| Crystal | Symmetry | System | Method | Remark | net spin moment [Bohr magnetons per atom] |
|---|---|---|---|---|---|
| CrRh | P4/mmm | (110) surface, 7.4 Å film | HSE06 | - | 1.9 |
| Hf3FeRh2 | P4/mmm | (110) surface, 8.8 Å film | HSE06 | - | 0.2 |
| Mn-Ni-Al compound MnNi₅Al₂ | I4/mmm, no. 139 | - | r2SCAN | - | 0.6 |
| TiTa2Se4 | C2/m | (110) surface, 13.1 Å film | HSE06 | - | 0.2 |
| Rh4Co5 | I4/mmm | - | rev-vdW-DF2 | - | 1.0 |
| manganese antimonide (MnSb₂) | Pa3̄, no. 205 | (001) surface, film 9.7 angstroms in thickness | HSE06 | - | 1.1 |
| Co₂Cu₂Cl₆IBr | P1, no. 1 | - | r2SCAN | - | 0.7 |
| Ta-Mn-Pt compound TaMnPt₂ | I4/mmm, no. 139 | (100) surface, film 3.9 angstroms in thickness | r2SCAN | - | 1.1 |
| Ta-W-Mn compound Ta₂WMn | Fm3̄m, no. 225 | (110) surface, film 8.8 angstroms in thickness | HSE06 | - | 0.4 |
| Ni-Cu compound Ni₈Cu | I4/mmm, no. 139 | (110) surface, film 10.4 angstroms in thickness | PBEsol | - | 0.6 |
| Ti4Fe2As3 | Amm2 | (010) surface, 5.5 Å film | PBEsol | - | 0.3 |
| V-Mn-Pd compound V₂MnPd₆ | C2/m, no. 12 | (001) surface, film 7.7 angstroms in thickness | LDA (VWN) | doubtful | 0.4 |
| Mn-Ag-Al compound Mn₂AgAl₃ | P4/mmm, no. 123 | (110) surface, film 7.8 angstroms in thickness | PBEsol | - | 0.9 |
| Mg-Sc-Ni compound Mg₂Sc₃Ni₂ | Cmmm, no. 65 | - | vdW-DF-cx | - | 0.0 |
| CuO₂Br | R3̄m, no. 166 | (112̄0) surface, film 4.7 angstroms in thickness | HSE06 | - | 0.2 |
| Ca2ScOsO6 | P21/c | - | PBEsol | not the ground state | 0.3 |
| Rh-Co compound Rh₅Co | P3̄m1, no. 164 | (101̄0) surface, film 9.2 angstroms in thickness | r2SCAN+rVV10 | - | 0.5 |
| Rh-Co-Ga compound Rh₃CoGa₄ | P4/mmm, no. 123 | - | BEEF-vdW | - | 0.1 |
| Co-Ni compound Co₄Ni₅ | I4/mmm, no. 139 | (001) surface, film 3.5 angstroms in thickness | HISS | doubtful: the run may have ended in a false, metastable or unconverged electronic or spin state | 1.6 |
| Ni-Cu compound Ni₅Cu | P6̄m2, no. 187 | - | HSE06 | - | 0.7 |
| Ho-Au compound HoAu₂ | I4/mmm, no. 139 | (001) surface, film 4.5 angstroms in thickness | PBEsol | - | 1.2 |
| potassium sodium chromium hydride (K₂NaCrH₆) | Fm3̄m, no. 225 | (110) surface, film 5.7 angstroms in thickness | GAM | - | 0.3 |
| Pt-Ni-Cu compound PtNi₄Cu₄ | I4/mmm, no. 139 | (100) surface, film 7.6 angstroms in thickness | LDA | doubtful | 0.2 |
| GdAl2Si2 | P-3m1 | (11-20) surface, 6.3 Å film | EV93 | - | 1.4 |
| Ti-Nb-W-Co compound TiNb₅W₂Co₄ | I4/mmm, no. 139 | - | HSE06 | - | 0.5 |
| Ti-Cu-Ag compound Ti₄Cu₃Ag₃ | Amm2, no. 38 | - | r2SCAN+D3(BJ)-ATM | not the ground state | 0.3 |
| TiPtIn | P-62m | - | AM05 | - | 0.1 |
| Cr-Rh compound CrRh₅ | Cmmm, no. 65 | (010) surface, film 11.2 angstroms in thickness | PBEsol | - | 0.1 |
| tetrataenite (NiFe) | - | (110) surface, film 7.0 angstroms in thickness | LDA | - | 1.7 |
| Nb-Mn-Fe compound Nb₈Mn₃Fe₅ | Pm3̄m, no. 221 | - | mBEEF | - | 0.4 |
| Hf2ZrV2Se10 | C2/m | sheet, 1 layer | rVV10 | - | 0.2 |
| Mn-Rh-Ni-Ga compound MnRhNiGa | F4̄3m, no. 216 | (110) surface, film 6.2 angstroms in thickness | r2SCAN | - | 1.2 |